Simulation summary

formula & space group & method & result \\
\hline
AgBiFe2O6(O2) & P1 & r2SCAN+U & E(VB) − E(VB−1) in the spin channel of the valence-band maximum 0.27 eV \\
CsClF4 & I4/mcm & r²SCAN & CBM effective mass 2.30 m_e \\